Simulation summary

cubic Al3Zr by GGA-PBEsol -> density of states within about 0.4 eV of the Fermi level 0.428 states/eV per atom